formula; symmetry; system; functional; result
tetragonal Hf4Rh3Zn; #139; (1 0 0) face, d_slab = 4.6 Å; HSE06; DOS near EF (about ±0.2 eV) 0.722 states/eV per atom
tetragonal TiAgZnIn; #99; (1 1 0) face, d_slab = 8.4 Å; HSEsol; DOS near EF (about ±0.2 eV) 0.455 states/eV per atom
cubic Co4CuSe8; #216; (0 0 1) face, d_slab = 9.8 Å; r2SCAN+rVV10; DOS near EF (about ±0.2 eV) 0.600 states/eV per atom
tetragonal MgInSnBi; #99; (1 1 0) face, d_slab = 12.2 Å; r2SCAN+SOC; DOS near EF (about ±0.2 eV) 0.434 states/eV per atom
Ti3WRu2; -; slab model of the (110) surface, roughly 9 angstroms thick; vdW-DF-cx; DOS near EF (about ±0.2 eV) 1.021 states/eV per atom
hexagonal BaIr; #194; -; vdW-DF3-opt2; DOS near EF (about ±0.2 eV) 1.426 states/eV per atom
tetragonal ZrNbGa; #129; (1 0 0) face, d_slab = 5.7 Å; r²SCAN; DOS near EF (about ±0.2 eV) 1.053 states/eV per atom
monoclinic Fe5Pd7; #12; (1 0 0) face, d_slab = 13.2 Å; LDA; "DOS near EF (about ±0.2 eV) 0.895 states/eV per atom; spin polarization near EF -65.29 %; largest on-site spin moment 3.209 μ_B"
monoclinic Zr3Se4Te2; #12; -; rVV10; "DOS near EF (about ±0.2 eV) 0.166 states/eV per atom; Hill-averaged shear modulus GH 19.46 GPa; VRH Young's modulus 48.24 GPa; VRH Poisson's ratio 0.239"
Y6RuRh5; Cmmm; (010) surface, 7.2 Å film; HSE06; DOS near EF (about ±0.2 eV) 0.484 states/eV per atom
orthorhombic BaRhIn2; #63; (0 0 1) face, d_slab = 8.0 Å; r²SCAN; DOS near EF (about ±0.2 eV) 0.569 states/eV per atom
Ti6CoCu; I4/mmm; (100) surface, 10.5 Å film; LDA; DOS near EF (about ±0.2 eV) 1.222 states/eV per atom